Simulation summary

With LAK, we obtain for La replacing Hf in the TiN(001) / a-HfO<sub>2</sub> / TiN(001) stack with 5.2 O atoms per nm² in excess (in a-HfO<sub>2</sub>, 5.8 Å from the outermost atomic plane of the electrode at interface 1, coordinated by 7 O, 8.6×10¹³ cm⁻²) (remark: one site in one model) a charge state at the electrode Fermi level of -1 e, a number of electrons transferred from the defect to the electrode (Bader) of -0.33 and a net atomic charge of La from Bader analysis of 2.16 e.